Simulation summary

CsBe2H5 [P4132, No. 213]; HSE06; theoretical smallest direct gap 6.38 eV; theoretical Eg^SOC 6.34 eV
RbLi2Br2Cl [Cmcm]; r²SCAN+rVV10; dNN(Li–Cl) 2.37 Å; dNN(Li–Br) 2.43 Å; dNN(Rb–Br) 3.58 Å
Ca8Rh3Au2 [Cmmm]; r2SCAN; maximum ρλ over the transport axes 63.7 ×10⁻¹⁶ Ω m²
C9H11ClCu2O10 [Cmcm, No. 63]; r²SCAN+rVV10; conduction-band effective mass along c 4.0 mₑ
Th5Ge4As [I4/m, No. 87]; r2SCAN; interband part of Im ε(ω) at a photon energy of 0.5 eV 4.5; interband part of Im ε(ω) at a photon energy of 0.75 eV 9.2; interband part of Im ε(ω) at a photon energy of 1 eV 17; interband part of Im ε(ω) at a photon energy of 1.25 eV 19; interband part of Im ε(ω) at a photon energy of 1.5 eV 16; interband part of Im ε(ω) at a photon energy of 2 eV 12
LiNb2O4 [Pnnm, No. 58]; HSE06; magnitude of the largest Nb magnetic moment within atomic spheres 0.17 Bohr magnetons
Sc5FeZn4 [P4/mmm, No. 123]; r2SCAN; ħω_p 3.61 eV; √⟨v_F²⟩ 3.30 ×10⁵ m/s; bulk resistivity × electron mean free path 13.7 ×10⁻¹⁶ Ω m²; lowest plasma frequency ωp 1.75 eV; largest principal plasma frequency 4.25 eV; product of resistivity and electron mean free path along the most favourable axis 10.3 ×10⁻¹⁶ Ω m²
InAl2N3 [Cc, No. 9]; r2SCAN; dNN(Al–N) 1.87 Å; dNN(In–N) 2.13 Å
Sc4TiCu5 [P4/mmm, No. 123]; r2SCAN; maximum ρλ over the transport axes 21.3 ×10⁻¹⁶ Ω m²; spin polarization P of the electric current -21 %
YIrAs [I41md, No. 109]; r2SCAN; theoretical Eg^SOC 0.00 eV
GdThTe4 [Imm2, No. 44]; r²SCAN+rVV10; dNN(Gd–Te) 3.08 Å; NN Te–Te separation 3.08 Å; dNN(Th–Te) 3.13 Å
TaRuSi [Ima2]; r2SCAN; average interband ε₂ between 800 and 2500 nm 35